formula, symmetry, theory, density of states within about 0.2 eV of the Fermi level [states/eV per atom]
AuSnAs, P3m1, LDA, 0.449